First-principles data

As measured, NdTe (Fm-3m) has a density of 7.4 g/cm³ (cubic, theoretical density).
Task: estimate the r²SCAN result for NaCl-type NdTe.
Answer: mass density 7.01 g/cm³, ΔE vs. competing phases -60 meV/atom and density of states at the Fermi energy 0.57 per eV per atom